r²SCAN+rVV10 gives monoclinic Cs3Pm2YS6 in C2/m, no. 12 an Y–S nearest-neighbor distance of 2.78 Å, a Pm–S nearest-neighbor distance of 2.84 Å and a Cs–S nearest-neighbor distance of 3.46 Å.